Computed values

Within r2SCAN+U, CoRhNbO₆ (cobalt rhodium niobium oxide) (space group No. 102) is found to have a number of electrons in occupied 3d states per Co atom of 7.1, an occupied Co 3d band center relative to the Fermi level of -2.97 eV, a number of electrons in occupied 4d states per Rh atom of 7.0, an occupied Rh 4d band center relative to the Fermi level of -3.50 eV, a number of electrons in occupied 4d states per Nb atom of 2.5 and an occupied Nb 4d band center relative to the Fermi level of -4.88 eV.
TaAlGe (tantalum aluminum germanide) (space group No. 22) was studied in r2SCAN meta-GGA, where its number of electrons in occupied 4p states per Ge atom equals 2.7 and its occupied Ge 4p band center relative to the Fermi level equals -3.54 eV.
Within r2SCAN meta-GGA, intermetallic Y₂IrAu (space group No. 225) is found to have a number of electrons in occupied 4d states per Y atom of 2.1, an occupied Y 4d band center relative to the Fermi level of -2.80 eV, a number of electrons in occupied 5d states per Ir atom of 8.2, an occupied Ir 5d band center relative to the Fermi level of -2.37 eV, a number of electrons in occupied 5d states per Au atom of 9.6 and an occupied Au 5d band center relative to the Fermi level of -5.28 eV.
Within r2SCAN meta-GGA, intermetallic Pd₄Pt₃Ga (space group No. 12) is found to have a number of electrons in occupied 4d states per Pd atom of 9.3, an occupied Pd 4d band center relative to the Fermi level of -2.81 eV, a number of electrons in occupied 5d states per Pt atom of 9.0, an occupied Pt 5d band center relative to the Fermi level of -2.98 eV, a number of electrons in occupied 4s states per Ga atom of 1.1 and an occupied Ga 4s band center relative to the Fermi level of -7.26 eV.
Within r2SCAN+rVV10, C₂₄H₂₀AsI (space group No. 82) is found to have a number of electrons in occupied 5p states per I atom of 5.8 and an occupied I 5p band center relative to the valence band maximum of -0.06 eV.
Within r2SCAN meta-GGA, YAg₂BiSe₄ (yttrium silver bismuth selenide) (space group No. 10) is found to have a number of electrons in occupied 4d states per Ag atom of 9.9, an occupied Ag 4d band center relative to the valence band maximum of -3.56 eV, a number of electrons in occupied 4d states per Y atom of 1.7, a number of electrons in occupied 6s states per Bi atom of 2.0, an occupied Bi 6s band center relative to the valence band maximum of -10.71 eV and a number of electrons in occupied 6p states per Bi atom of 2.3.
C6H14N8O4S2 (space group C2/c) was studied in r2SCAN+rVV10, where its number of electrons in occupied 2p states per N atom equals 3.9, its occupied N 2p band center relative to the valence band maximum equals -5.63 eV, its number of electrons in occupied 3p states per S atom equals 4.4 and its occupied S 3p band center relative to the valence band maximum equals -1.17 eV.
K₂TlC₂O₆ (space group No. 12) was studied in r2SCAN meta-GGA, where its number of electrons in occupied 3p states per K atom equals 6.0, its occupied K 3p band center relative to the Fermi level equals -12.42 eV, its number of electrons in occupied 6s states per Tl atom equals 1.4, its occupied Tl 6s band center relative to the Fermi level equals -3.89 eV, its number of electrons in occupied 6p states per Tl atom equals 0.6 and its occupied Tl 6p band center relative to the Fermi level equals -5.24 eV.